Computed values

* LiAgMgCl$_4$ (Imma, no. 74): DFT (r2SCAN) EFG V$_{zz}$ (Li) 0.067 ×10²¹ V/m², η of the EFG at Li 0.14, Li quadrupolar coupling constant C$_Q$ (absolute value) 0.065 MHz, highest pure quadrupole resonance frequency of lithium 0.033 MHz, EFG V$_{zz}$ (Ag) 2.58 ×10²¹ V/m², η of the EFG at Ag 0.61